According to HSE06 with spin–orbit coupling, negative charge carriers (e⁻) in ordered BeGe₀.₅Si₀.₅N₂ in I4̄ has a S at carrier concentration 1e+18 cm⁻³ and T = 900 K of -599 μV K⁻¹, a S at carrier concentration 1e+19 cm⁻³ and T = 900 K of -402 μV K⁻¹, a S at carrier concentration 1e+20 cm⁻³ and T = 900 K of -215 μV K⁻¹ and a S at carrier concentration 1e+21 cm⁻³ and T = 900 K of -73 μV K⁻¹.
According to HSE06 with spin–orbit coupling, electrons in Cu4SnP10 in R3m has a S at carrier concentration 1e+18 cm⁻³ and T = 900 K of -575 μV K⁻¹, a S at carrier concentration 1e+19 cm⁻³ and T = 900 K of -388 μV K⁻¹, a S at carrier concentration 1e+20 cm⁻³ and T = 900 K of -218 μV K⁻¹ and a S at carrier concentration 1e+21 cm⁻³ and T = 900 K of -89 μV K⁻¹.
At the HSE06 with spin–orbit coupling level, electrons in V2O3(SeO4)2 in C2/c shows a S at carrier concentration 1e+18 cm⁻³ and T = 900 K of -758 μV K⁻¹, a S at carrier concentration 1e+19 cm⁻³ and T = 900 K of -560 μV K⁻¹, a S at carrier concentration 1e+20 cm⁻³ and T = 900 K of -362 μV K⁻¹ and a S at carrier concentration 1e+21 cm⁻³ and T = 900 K of -164 μV K⁻¹.
According to HSE06 with spin–orbit coupling, holes in TiFeRhAl in F-43m has a S at carrier concentration 1e+18 cm⁻³ and T = 900 K of 646 μV K⁻¹, a S at carrier concentration 1e+19 cm⁻³ and T = 900 K of 468 μV K⁻¹, a S at carrier concentration 1e+20 cm⁻³ and T = 900 K of 276 μV K⁻¹ and a S at carrier concentration 1e+21 cm⁻³ and T = 900 K of 122 μV K⁻¹.
At the HSE06 with spin–orbit coupling level, hole carriers in ullmannite-type IrSbS shows a S at carrier concentration 1e+18 cm⁻³ and T = 900 K of 696 μV K⁻¹, a S at carrier concentration 1e+19 cm⁻³ and T = 900 K of 498 μV K⁻¹, a S at carrier concentration 1e+20 cm⁻³ and T = 900 K of 303 μV K⁻¹ and a S at carrier concentration 1e+21 cm⁻³ and T = 900 K of 129 μV K⁻¹.
At the r2SCAN with spin–orbit coupling level, negative charge carriers (e⁻) in Zn(NO₃)₂ (zinc dinitrate) in R3̄ (remark: The electrons are so heavy that they may hop rather than move in bands, which the calculation assumes) shows a S at carrier concentration 1e+18 cm⁻³ and T = 900 K of -885 μV K⁻¹, a S at carrier concentration 1e+19 cm⁻³ and T = 900 K of -687 μV K⁻¹, a S at carrier concentration 1e+20 cm⁻³ and T = 900 K of -489 μV K⁻¹ and a S at carrier concentration 1e+21 cm⁻³ and T = 900 K of -292 μV K⁻¹.
According to r2SCAN with spin–orbit coupling, negative charge carriers (e⁻) in ordered BaSe₀.₈S₀.₂ in Immm has a S at carrier concentration 1e+18 cm⁻³ and T = 900 K of -642 μV K⁻¹, a S at carrier concentration 1e+19 cm⁻³ and T = 900 K of -444 μV K⁻¹, a S at carrier concentration 1e+20 cm⁻³ and T = 900 K of -251 μV K⁻¹ and a S at carrier concentration 1e+21 cm⁻³ and T = 900 K of -91 μV K⁻¹.
At the r2SCAN with spin–orbit coupling level, negative charge carriers (e⁻) in RbCaAs in P4/nmm shows a S at carrier concentration 1e+18 cm⁻³ and T = 900 K of -475 μV K⁻¹, a S at carrier concentration 1e+19 cm⁻³ and T = 900 K of -282 μV K⁻¹ and a S at carrier concentration 1e+20 cm⁻³ and T = 900 K of -127 μV K⁻¹.
At the HSE06 with spin–orbit coupling level, hole carriers in Ba₂Ca₃Bi₄ in P2₁/c shows a S at carrier concentration 1e+18 cm⁻³ and T = 900 K of 142 μV K⁻¹, a S at carrier concentration 1e+19 cm⁻³ and T = 900 K of 170 μV K⁻¹, a S at carrier concentration 1e+20 cm⁻³ and T = 900 K of 184 μV K⁻¹ and a S at carrier concentration 1e+21 cm⁻³ and T = 900 K of 42 μV K⁻¹.
According to r2SCAN with spin–orbit coupling, hole carriers in Ag₂VO₂(AsO₄) in P1̄ (remark: The undoped crystal's own electrons and holes change the coefficient by 10 μV/K or more up to 10¹⁸ per cm³ at 900 K, and the second set's often at heavier doping and lower temperature too. Those values hang on the gap, and on giving electrons and holes the same relaxation time. r2SCAN usually makes a gap too narrow. HSE06 gives these bands a gap of 2.88 eV; The holes are so heavy that they may hop rather than move in bands, which the calculation assumes) has a S at carrier concentration 1e+18 cm⁻³ and T = 900 K of 814 μV K⁻¹, a S at carrier concentration 1e+19 cm⁻³ and T = 900 K of 630 μV K⁻¹, a S at carrier concentration 1e+20 cm⁻³ and T = 900 K of 432 μV K⁻¹ and a S at carrier concentration 1e+21 cm⁻³ and T = 900 K of 233 μV K⁻¹.
According to r2SCAN with spin–orbit coupling, electrons in AgBiO2 in P21/m has a S at carrier concentration 1e+18 cm⁻³ and T = 900 K of -556 μV K⁻¹, a S at carrier concentration 1e+19 cm⁻³ and T = 900 K of -360 μV K⁻¹, a S at carrier concentration 1e+20 cm⁻³ and T = 900 K of -179 μV K⁻¹ and a S at carrier concentration 1e+21 cm⁻³ and T = 900 K of -87 μV K⁻¹.
At the r2SCAN with spin–orbit coupling level, hole carriers in low clinoenstatite magnesium metasilicate (remark: The holes are so heavy that they may hop rather than move in bands, which the calculation assumes) shows a S at carrier concentration 1e+18 cm⁻³ and T = 900 K of 804 μV K⁻¹, a S at carrier concentration 1e+19 cm⁻³ and T = 900 K of 605 μV K⁻¹, a S at carrier concentration 1e+20 cm⁻³ and T = 900 K of 407 μV K⁻¹ and a S at carrier concentration 1e+21 cm⁻³ and T = 900 K of 208 μV K⁻¹.